Computed values

According to r²SCAN+rVV10, amorphous N12O7Si81 (2.475 g/cm3) (remark: a learned potential made the glass; this method failed its lab check; its conductivities tend to be low) has a thermal conductivity at 300 K from Allen-Feldman theory of 0.762 W/m-K and a heat diffusivity at 300 K of 0.426 mm²/s.